First-principles data

r²SCAN run on tetragonal ordered Cs0.5Rb0.5F2 (I4_1/amd) finished: energy relative to the ordered Cmmm structure = -29.24 meV atom⁻¹
r²SCAN run on triclinic C7Cr3Mo3N5W6 (P1), (001)-plane biaxial strain: -0.5% finished: calculated band gap = 0.0 eV
rVV10 run on monoclinic C20H12F2N4O4 (C2/c), (100)-plane biaxial strain: +1.5% (remark: doubtful) finished: effective mass of electrons = 9.20 m0
HSE run on orthorhombic ordered Ga0.625Al0.375As0.125Sb0.875 (Pmm2) (remark: doubtful: it includes the strain energy of another functional's geometry) finished: formation energy from the elements = -0.3 eV per atom
WC run on monoclinic As2GaInORb2 (Cm), P = 1 GPa (remark: doubtful) finished: direction-averaged hole mass m_h (harmonic mean) = 0.312 m0
MACE-MPA-0 (machine-learned potential) run on tetragonal AuIn2Mg3 (P4/mmm) finished: mean atomic volume = 22 Å^3/atom
GGA-PBEsol run on trigonal AgAuNiSn (P3m1), P = 5 GPa finished: mean atomic volume = 16 Å^3/atom
rev-vdW-DF2 run on AsOF (P21), +1% biaxial strain in the (010) plane, other dimensions held finished: direction-averaged hole mass m_h (harmonic mean) = 1.919 m0, strain-induced change in total energy = -0.157 meV atom⁻¹, mean in-plane normal stress in the tension-positive convention = 0.316 GPa